Formula & Space group & Method & Result \\
\hline
Ag2CuSr8 & Cm, monoclinic & DFT (r2SCAN) & Sr–Ag nearest-neighbor distance 3.19 Å; Sr–Cu nearest-neighbor distance 3.24 Å \\
Zr2Hf3YN6 & C2/m, monoclinic & DFT (r2SCAN) & intensity reflection coefficient at 450 nm 63 %; intensity reflection coefficient at 550 nm 82 %; intensity reflection coefficient at 633 nm 85 %; intensity reflection coefficient at 650 nm 86 % \\
Sr3Pt2Ge4 & C2/m & DFT (r2SCAN) & (ρλ)_max (worst transport axis) 54.4 ×10⁻¹⁶ Ω m² \\
Sc3NiPd2 & P-3m1 & DFT (r2SCAN) & density of states at the Fermi energy 0.62 per eV per atom \\
Ba6P3O & Cmc2_1, orthorhombic & r2SCAN+rVV10 & (ρλ)_max (worst transport axis) 253 ×10⁻¹⁶ Ω m²; transport spin polarisation 25 % \\
NiCuSrF6 & C2, monoclinic & r2SCAN+U & absolute difference between majority- and minority-spin VBM energies 0.42 eV; spin splitting between the conduction band edges 2.48 eV \\
RuBaGe3 & I4mm, tetragonal & DFT (r2SCAN) & mean interband ε″ (800–2500 nm) 41 \\
AlNi4Y2Ge3 & P-4m2, tetragonal & DFT (r2SCAN) & perceptual lightness L* 73; colour parameter a* 2; yellowness (b*) 4; C* value in CIELAB color space 5 \\
PbFe3(CO3)4 & C2 & r2SCAN+U & E_form -1.58 eV per atom \\
HgRaF5 & Immm, orthorhombic & DFT (r2SCAN) & Bader volume averaged over Ra sites 30.6 Å3; Bader volume averaged over Hg sites 16.1 Å3; Bader volume averaged over F sites 17.5 Å3 \\
Pd4Tm3Ge4 & Immm, orthorhombic & DFT (r2SCAN) & bulk modulus B 128 GPa \\
Sb(TeO3)Cl & Pnma & r2SCAN+rVV10 & Bader volume averaged over Sb sites 20.6 Å3; Bader volume averaged over Te sites 17.5 Å3; Bader volume averaged over Cl sites 28.6 Å3; Bader volume averaged over O sites 14.0 Å3 \\